Pb3 S1 Se1 Te1 [C2/m] was studied in r2SCAN, where its theoretical Eg^dir equals 0.661 eV.

Within HSE06, Cu1 Ge2 Pd1 Sr1 [I-4m2] is found to have a density of states within about 0.2 eV of the Fermi energy of 0.384 states/eV per atom.

Within PBEsol, neutral antisite Mo on the Ag sublattice in a sheet of Ag2 Br6 Mo1 (36-atom cell) is found to have a vacuum work function of 5.63 eV.

Within PBEsol, Rh substituting for Pt in CuPtF6 [R-3] (1 in 4) is found to have a density of states within about 0.4 eV of the Fermi energy of 0.448 states/eV per atom, a spin polarization near the Fermi level of -74.14 %, a total spin moment ms of the cell of 5 μB and a highest spin magnetic moment among all atomic sites of 0.699 μB.

A substitutional Pd impurity at the In site (6-fold site) in In3 Pt2 [P-3m1] (1 in 18) was studied in PBEsol, where its energy of substitution equals 0.56 eV.

Within r2SCAN+rVV10, a substitutional Cd impurity at the Cu site in Au2 Co1 Cu1 Sn4 [P2/m] (1 in 4) is found to have an energy of substitution of 0.91 eV.

Within WC, the (110) surface of N2 Y1 Zr1 [P4/mmm] (7.0 Å film) is found to have a theoretical VBM–CBM gap of 0.00 eV.

The (101) surface of Co2 Cu1 Pt3 [P4/mmm] (10.4 Å film) was studied in r2SCAN, where its surface energy per unit area equals 2.05 J m-2.

Na substituting for Ga in Ga2S2Te [I41md] (1 in 16) was studied in LDA (remark: doubtful: it includes the strain energy of another functional's geometry), where its energy of substitution equals 1.12 eV.

The (11-20) surface of Ag1 Te6 Ti3 [R-3] (13.1 Å film) was studied in r2SCAN, where its theoretical VBM–CBM gap equals 0.00 eV.

Within HSE06, Ca2 La1 Rh1 [Cmcm] is found to have a density of states within about 0.4 eV of the Fermi energy of 0.606 states/eV per atom.

Within r2SCAN+D3(BJ), a sheet of Mo4ReS9Te [Cm] (2 layers) is found to have a mean nearest-neighbor separation of 2.412 Å, a vertical distance between the top and bottom atoms of 9.915 Å and an average spacing between neighboring layers of 6.365 Å.

The (100) surface of Au1 Ba1 In3 [I4mm] (9.5 Å film) was studied in r2SCAN+D3(BJ), where its surface energy per unit area equals 0.85 J m-2.

The (11-20) surface of Cd4 S1 Te4 Zn1 [R3m] (6.6 Å film) was studied in HSE06, where its mean nearest-neighbor separation equals 2.652 Å, its vertical distance between the film's topmost and bottommost nuclei equals 5.089 Å and its closest atom–atom distance equals 2.471 Å.

The (10-11) surface of Ba1 Ga2 Ge2 [P-3m1] (10.0 Å film) was studied in rev-vdW-DF2 (remark: doubtful: it includes the strain energy of another functional's geometry), where its surface energy per unit area equals 0.49 J m-2.

Within r2SCAN, a substitutional Pd impurity at the Ag site (site 1 of 4) in Ag4 Al1 Cu3 [R3m] (1 in 16) is found to have an a of 2.800 Å, a c lattice constant of 52.60 Å, an average distance from the dopant site to its 12 nearest neighbors of 2.789 Å and a ΔV/V (per-atom volumes) of -0.594 %.